Computed values

Compound; Space group; System; Theory; Result
CdMgSSe; Cm; -; DFT-HSE06; computed min. direct gap 2.642 eV
ScGaAl2N4; Cmmm, No. 65; -; TM; harmonic average of the effective mass of holes over crystal directions 0.595 m₀
ScGe; Cmcm, No. 63; -; MGGAC; "density of states N(E) averaged over approximately EF ± 0.2 eV 0.452 states/eV per atom; average vF 4.907 10⁵ m/s"
In2PAs; P3m1; +2.4% biaxial strain in the (0001) plane; GFN1-xTB (tight binding); average volume per atom 28 A^3/atom